1. an O dangling bond (backed by one Si) with Cl in place of the O near the interface of SiO2 on Si0.5Ge0.5(001) strained to Si, 5.5 Å into the amorphous SiO2 from interface 1: HSE06 (remark: one site in one model; not checked against measurements) passivation reaction energy (exothermic negative), exchanging atoms with Cl2 and O2 gas molecules, Fermi level at mid-gap of Si0.5Ge0.5 -0.16 eV